Computed values

SnSiGeC (space group R3m, no. 160) by r2SCAN (remark: doubtful: it includes the strain energy of another functional's geometry) → energy of mixing from SnSiGe2 and SnSiC2 in the R3m structure 124.5 meV/atom
Sn2Si2Ge3C (space group R3m, no. 160) by PBE (remark: doubtful: the cell and its end members may not have kept one structure) → energy of mixing from SnSiGe2 and SnSiC2 in the R3m structure 115.4 meV/atom